Simulation summary

[PBEsol] BaHSI [P63mc]: static k value = 7.0
[PBEsol] Ba2KO6Br [Fm-3m]: static k value = 17.1
[PBEsol] carobbiite (potassium fluoride): static k value = 6.1; vs measured: static permittivity 5.5 (NaCl type, infrared reflectivity oscillator fit)
[PBEsol] InGa2Al2P5 (indium gallium aluminum phosphide) [I-4m2], -3% biaxial strain in the (001) plane: static k value = 12.0
[PBEsol] InYAl2N4 [P3m1], +3% biaxial strain in the (0001) plane: static k value = 12.7
[PBEsol] BaSiH6 [Fm-3m]: static k value = 8.6
[PBEsol] Al5P2AsSb2 [I-4m2] (remark: doubtful): static k value = 12.2
[PBEsol] InBN2 [R3m] (remark: doubtful): static k value = 31.7
[PBEsol] spinel Ge2SiN4: static k value = 15.6
[PBEsol] Ti2N2O [Cmc21]: static k value = 11.7
[PBEsol] Na2InGaS4 (sodium indium gallium sulfide) [Amm2]: static k value = 7.7
[PBEsol] LiZn2AlO4 (lithium zinc aluminum oxide) [I-42m]: static k value = 7.4